Simulation summary

Compound & Symmetry & Theory & Im ε$_{inter}$ at ħω = 0.5 eV & Im ε$_{inter}$ at ħω = 0.75 eV & Im ε$_{inter}$ at ħω = 1 eV & Im ε$_{inter}$ at ħω = 1.25 eV & Im ε$_{inter}$ at ħω = 1.5 eV & Im ε$_{inter}$ at ħω = 2 eV \\
\hline
AgMg$_2$Ge & P4/mmm, #123 & r2SCAN meta-GGA & 91 & 46 & 33 & 44 & 25 & 9.0 \\